Simulation summary

r²SCAN gives CuRhTa(110) [I4mm] a surface energy σ of 1.91 J m-2.